First-principles data

Q: What does r²SCAN give for titanium diffusing interstitially in zircon-type ZrSiO4 (I41/amd) (4+ charge state) (remark: In r2SCAN a form with the displaced host atom further from the guest, or the host further rearranged, lies up to 0.6 eV below the lowest compact form)?
A: The migration energy (Em) parallel to [0 0 1] is 0.59 eV and the activation barrier for 3D migration (upper bound) is 1.38 eV.

Q: What does HSE06 give for a (110)-oriented surface of monoclinic P2S7 (P21/c) (S (out of PS) termination above S, S, P (out of PS) and S, from the bulk band edges)?
A: The EA is 3.94 eV.

Task: estimate the r²SCAN result for a (010)-oriented surface of triclinic CsKMo3O10 (P-1) (K termination above O).
Answer: calculated E_gap at the surface 3.71 eV

Q: What does r²SCAN give for a (110)-oriented surface of rock salt HfN (Fm-3m) (HfN termination above HfN)?
A: The tensile surface stress τ averaged over in-plane directions is 2.9 N/m.

Q: What does r²SCAN give for the (010) surface of Cd3ZnO4 (Pmn21) (ending in O over CdZnO, from the bulk band edges)?
A: The ionization potential (IP) is 6.06 eV.

Task: estimate the r²SCAN result for the (101) surface of Sr3Nb2O7 (I4/mmm) (ending in half a plane of Sr over O, Sr and O).
Answer: surface energy 1.10 J/m^2

Q: What does r²SCAN give for a (0001)-oriented surface of rhombohedral Y8GeP3S4 (R-3m) (a half layer of S termination above 4 Y)?
A: The WF is 4.30 eV.

Q: What does r²SCAN give for a (0001)-oriented surface of trigonal ScAl2F9 (P-3m1) (a half layer of F termination above Al)?
A: The surface energy is 0.95 J/m^2.

Task: estimate the r²SCAN result for the (10-11) surface of Ba3Mn2IrO9 (R-3m) (ending in Ba over O, from the bulk band edges).
Answer: EA 3.69 eV

Task: estimate the r2SCAN+rVV10 result for rhombohedral BaLaIr (R-3m).
Answer: volume 37.7 Å³/atom

Q: What does HSE06 give for Ge on Al's site in α-Al2O3 (R-3c)?
A: The net spin magnetic moment ms at defect charge +1 is 0 μ_B and the net spin magnetic moment ms at defect charge -1 is 0 μ_B.

Task: estimate the r²SCAN result for a (40-1)-oriented surface of monoclinic MnNb2Se4 (C2/m) (a half layer of Se termination above a half layer of Mn, a half layer of Nb, a half layer of Se, a half layer of Se, a half layer of Nb, Se, a half layer of Mn, a half layer of Se and Nb).
Answer: outward relaxation of surface Se atoms relative to the slab center -0.01 angstrom

Task: estimate the r²SCAN result for zinc-vacancy-assisted migration of zinc-site cadmium in wurtzite ZnO (2- charge state) (remark: this method missed its lab check).
Answer: migration energy barrier for 3D percolation 1.06 eV

Task: estimate the RPA+ on HSE06's orbitals result for Ge migration by the vacancy mechanism in GaN (wurtzite, on Ga's site, paired with a vacancy of Ga, charge -2) (remark: this method missed its lab check).
Answer: (0 0 1) in-plane migration barrier 2.65 eV

Task: estimate the r2SCAN+U+rVV10 result for the (101) surface of CoC8O4F4·4H2O (P-1) (ending in H (out of OH) over O (out of OH) and H, from the bulk band edges).
Answer: EA 2.80 eV

Q: What does r²SCAN give for a (10-12)-oriented surface of hexagonal NdCuSi (P63/mmc) (CuSi termination above 2 Nd)?
A: The WF is 3.55 eV.